rVV10 run on ReNBr [P6̄m2] finished: volume = 14.9 Å³/atom